Calculated properties

Compound  Space group  Functional  Electron band mass [m₀]
cubic CaMgSi  F-43m, #216  TPSS  0.32